Calculated properties

| Formula | Space group | Case | Theory | Remark | Result |
|---|---|---|---|---|---|
| alpha-GaN | - | gallium-on-nitrogen antisite defect, charge 0, spin 1, about C3v symmetry, nucleus: N with 4 Ga at 1.93 to 1.97 Å, 3.25 Å from the atom with the most spin, mean of 6 alike | DD-PBE0 on HSE06 geometries | - | isotropic hyperfine parameter A<sub>iso</sub> of ¹⁴N 10.3 MHz; dipolar hyperfine coupling T of ¹⁴N (A∥ = A<sub>iso</sub> + 2T) 1.83 MHz; ¹⁴N quadrupole coupling constant e²qQ/h 0.39 MHz; N↑ − N↓ in the atom's Voronoi cell 0.074 electrons |
| β-Si<sub>3</sub>N<sub>4</sub> | - | nitrogen–silicon divacancy, charge 0, spin 1/2, on the N site with 3 Si at a mean 1.73 Å, about Cs symmetry, nucleus: N with 2 Si at 1.62 to 1.63 Å, 3.06 Å from the atom with the most spin, mean of 2 alike | r²SCAN on HSE06 geometries | in a test radical the isotropic part was over 25% off the all-electron value | isotropic hyperfine parameter A<sub>iso</sub> of ¹⁴N 10.5 MHz; dipolar hyperfine coupling T of ¹⁴N (A∥ = A<sub>iso</sub> + 2T) 4.05 MHz |
| wurtzite AlN | P63mc | vacancy of Al next to a vacancy of N, charge +1, spin 1/2, about C1 symmetry, nucleus: N with 4 Al at 1.88 to 1.90 Å, 2.91 Å from the atom with the most spin, the higher in isotropic coupling's size of 2 such | r²SCAN on HSE06 geometries | in a test radical the isotropic part was over 25% off the all-electron value | isotropic hyperfine parameter A<sub>iso</sub> of ¹⁴N 4.25 MHz; dipolar hyperfine coupling T of ¹⁴N (A∥ = A<sub>iso</sub> + 2T) 2.00 MHz |
| Si2N2O | Cmc21 | Cu on Si's site, charge -2, spin 1/2, about C1 symmetry, nucleus: N with 2 Si at 1.65 Å and 1 Cu at 1.96 Å, 1.96 Å from the atom with the most spin | HSE06 | - | isotropic hyperfine parameter A<sub>iso</sub> of ¹⁴N 22.3 MHz; dipolar hyperfine coupling T of ¹⁴N (A∥ = A<sub>iso</sub> + 2T) 3.30 MHz; ¹⁴N quadrupole coupling constant e²qQ/h -1.62 MHz; EFG asymmetry (V<sub>xx</sub> − V<sub>yy</sub>)/V<sub>zz</sub> 0.27; N↑ − N↓ in the atom's Voronoi cell 0.059 electrons; s-projected spin magnetization within the atom's PAW sphere 0.008 electrons |